Tl2CaF4 in Pbca was studied in r2SCAN+rVV10, where its net magnetization equals 0.00 μ_B/atom.

Al1 Ca2 Pt2 in Immm, No. 71 was studied in r2SCAN, where its net magnetization equals 0.00 μ_B/atom.

Cu3 Rb1 Te2 in C2/m, No. 12 was studied in HSE06, where its theoretical bandgap equals 1.15 eV.

Ba1 Li1 O3 Y1 in Cmcm, No. 63 was studied in r2SCAN+rVV10, where its calculated density equals 5.38 g/cm3, its energy relative to the most stable decomposition products equals -11 meV/atom and its E$_{coh}$ equals 5.90 eV/atom.

Within r2SCAN+rVV10, TaNbO2Cl4 in C2 is found to have an E$_{f}$ of -2.15 eV/atom.

Within r2SCAN+rVV10, Br7 Li3 Pd2 in P-1, No. 2 (NM calculation) is found to have an atomic volume of 25.4 Å^3/atom.

Within G0W0@r2SCAN, Br4 Ca1 Lu2 Te2 in C2/m, No. 12 (start: r²SCAN) is found to have a lowest direct QP gap from one-shot GW starting from r2SCAN of 3.60 eV and a r2SCAN-based G0W0 direct–fundamental gap difference of 0.11 eV.

Within HSE06, Cu2 I1 Lu1 Se2 in R-3m, No. 166 is found to have a theoretical direct gap E$_{g}$^dir of 2.12 eV, a calculated density of 6.32 g/cm3 and an energy relative to the most stable decomposition products of 100 meV/atom.

Within r2SCAN+D4, VO(OH) (vanadium(III) oxyhydroxide) in Pmn2$_{1}$, No. 31 is found to have an E$_{f}$ of -2.09 eV/atom.

Ba1 Li2 S4 Sn1 in I-42m, No. 121 was studied in r2SCAN+rVV10, where its E$_{f}$ equals -1.47 eV/atom.

Within r2SCAN, CsK2 in P63/mmc is found to have an E$_{f}$ of 0.02 eV/atom.

LaAuSb2 in P4/nmm was studied in r2SCAN, where its E$_{f}$ equals -0.86 eV/atom.